| Crystal | Case | Functional | Mean anion shift relative to the cation sublattice [Å] | Mean effective charge of an anion over its switching displacement [e] |
|---|---|---|---|---|
| Li and Ti co-doped wurtzite GaN (4.17% and 8.33% of cation sites, respectively) | zero external stress, single Ga42Ti4Li2N48 SQS cell, concerted ferroelectric switching via layered hexagonal geometry | r2SCAN+rVV10 | 1.266 | -2.96 |